First-principles data

HSE06 gives Mg on Si's site next to P on C's site in 4H-SiC [P63mc] (4H polytype, charge 0, spin 1/2, on the quasi-cubic site of C and the quasi-cubic site of Si, about Cs symmetry, nucleus: Si with 4 C at 1.85 to 1.89 Å, 1.85 Å from the atom with the most spin, mean of 2 alike) (remark: the isotropic part lacks core polarization) an isotropic ²⁹Si hyperfine coupling a of 29.6 MHz and an axial ²⁹Si hyperfine coupling b (A∥ = a + 2b) of -0.36 MHz.
PBEsol on HSE06 geometries gives Te at a substitutional site neighboring Au at a substitutional site in silicon (Si) (charge +1, spin 1, about C3v symmetry, nucleus: Si with 3 Si at 2.32 to 2.34 Å and 1 Au at 2.40 Å, 2.4 Å from the atom with the most spin, mean of 3 alike) (remark: the ground state is unsure; the isotropic part lacks core polarization) an isotropic ²⁹Si hyperfine coupling a of -29.7 MHz and an axial ²⁹Si hyperfine coupling b (A∥ = a + 2b) of -11.7 MHz.
DD-PBE0 on HSE06 geometries gives vanadium (V, which isn't a vacancy) on Si's site in β-Si3N4 [P63/m] (charge -2, spin 3/2, about Cs symmetry, nucleus: Si with 4 N at 1.66 to 1.75 Å, 3.18 Å from the atom with the most spin, mean of 2 alike) (remark: the isotropic part lacks core polarization) an isotropic ²⁹Si hyperfine coupling a of -14.9 MHz and an axial ²⁹Si hyperfine coupling b (A∥ = a + 2b) of -0.70 MHz.
DD-PBE0 on HSE06 geometries gives a Pd-for-Si substitution in zinc-blende SiGe [F-43m] (an ordered alloy, charge -1, spin 1/2, about C1 symmetry, nucleus: Si with 4 Ge at 2.39 to 2.41 Å, 3.91 Å from the atom with the most spin) (remark: not the lowest state that a search found; the ground state is unsure; sensitive to the k-mesh; rough, as it's sensitive to the k-mesh; the isotropic part lacks core polarization) an isotropic ²⁹Si hyperfine coupling a of -24.4 MHz and an axial ²⁹Si hyperfine coupling b (A∥ = a + 2b) of -3.01 MHz.